compound & case & method & normal translational energy En of N at time 5.23 fs [eV] & normal translational energy En of N at time 11.66 fs [eV] & normal translational energy En of N at time 19.66 fs [eV] & normal translational energy En of N at time 29.15 fs [eV] & normal translational energy En of N at time 39.94 fs [eV] & normal translational energy En of N at time 53.88 fs [eV] \\
\hline
surface obtained by adding 14.3 N atoms per nm² to bare Mo(110) & recoil ejection of N from the surface, single trajectory, topmost N bonded to 2 Mo atoms of the slab and given 8.372 eV of kinetic energy along the outward normal, 0.84 nm² supercell, T = 0 K & r2SCAN molecular dynamics & 6.34 & 3.81 & 2.44 & 1.62 & 1.15 & 0.85 \\